Simulation summary

With r2SCAN, with a whole hole, we obtain for Sr2GdCu3O7 (Pmmm) (remark: may be 1 to 2 eV off in a magnet with no gap) a first peak of the O K edge with a whole hole of 529.3 eV, a first inflection of the O K edge with a whole hole of 528.0 eV and a tallest peak of the O K edge with a whole hole of 535.6 eV.